DFT results

Calculations on IrMg₃O₆ (space group Ia3̄) with r2SCAN yield a cell volume per atom of 10.7 Å^3/atom.
With r2SCAN, we obtain for Hf₃Mg₄N₉V₂ (space group C2/m) a shear modulus G of 162 GPa and a tensile modulus of 385 GPa.
Calculations on CrNiSi₂ (space group P4/mmm) with r2SCAN yield a D_calc of 6.06 g/cm3, a formation energy with respect to competing phases of 168 meV atom⁻¹, a cohesive energy (E_coh) of 4.58 eV atom⁻¹ and a density of states at the Fermi energy of 0.32 per eV per atom.
Calculations on CoLa₁₀NiSb₁₁Th (space group P1) (double counting: fixed, bands: r2scan, kelvin: 600) with r²SCAN+DMFT at 600 K with a fixed double counting, paramagnetic yield a largest PM-state long-lived site magnetic moment along one axis calculated with DMFT of 0.79 Bohr magnetons and a largest DMFT instantaneous on-site magnetic moment (z component) of 1.49 Bohr magnetons.